[GGA-PBE] CuGe2N3 in Cmc21, -0.8% biaxial strain in the (001) plane: DOS within ~0.4 eV of E_F = 0.043 states/eV per atom, elastic strain energy = 1.812 meV/atom, half-trace of the in-plane stress tensor (compression negative) = -2.569 GPa
[GGA-PBE] Hf3C2N in C2/m, no. 12, ε_biax = +0.75% in the (010) plane: DOS within ~0.4 eV of E_F = 0.195 states/eV per atom
[PBE+D3(BJ)] Zr2WMoS8 in P3m1, at 2 GPa (remark: doubtful): DOS within ~0.4 eV of E_F = 0.162 states/eV per atom
[GGA-PBE] L12 Pt3Ni: DOS within ~0.4 eV of E_F = 1.461 states/eV per atom, highest spin moment of any atom = 0.870 μ_B